When an atomically thin sheet of AlP (aluminum monophosphide) is calculated with PET-OMat-S+D3(BJ) (machine-learned potential), the mean in-plane stiffness (2D Young's modulus) is 55.15 N/m. When a sheet of GaTe is calculated with r²SCAN, the mean in-plane stiffness (2D Young's modulus) is 63.45 N/m.